Computed values

Within r2SCAN+rVV10, Cu2ZnSiTe4 [I-4] (remark: without LO-TO splitting) is found to have a highest zone-center phonon frequency of 338 cm-1.
Within r²SCAN, Y₇ScO₁₂ [#15] (remark: without LO-TO splitting) is found to have a highest zone-center phonon frequency of 601 cm-1.